Calculated properties

Q: What does DFT-r2SCAN give for Mo2TiSiC4 (P3m1) (ordered, space group P3m1, 30% unlike pairs)?
A: The density of states within about 0.4 eV of the Fermi energy is 0.467 states/eV per atom and the relative energy vs. the P3m1 ordering with 20% heteroatomic pairs is 24.62 meV atom⁻¹.

Q: What does DFT-PBEsol give for Ti2CrMoAl12 (P4/mmm)?
A: The density of states within about 0.4 eV of the Fermi energy is 0.423 states/eV per atom, the degree of spin polarisation around E_F is 3.51 % and the maximum site-projected spin moment is 1.684 Bohr magnetons.

Task: estimate the DFT-r2SCAN result for Cu8NiSb3 (I-4m2) (remark: doubtful).
Answer: density of states within about 0.4 eV of the Fermi energy 0.338 states/eV per atom

Q: What does DFT-r2SCAN give for MoW2N3 (Imm2) (ε_biax = -1.2% in the (001) plane)?
A: The density of states within about 0.4 eV of the Fermi energy is 0.508 states/eV per atom, the total energy per atom referenced to zero strain is 7.488 meV atom⁻¹ and the mean in-plane stress σ_∥ (positive = tensile) is -9.884 GPa.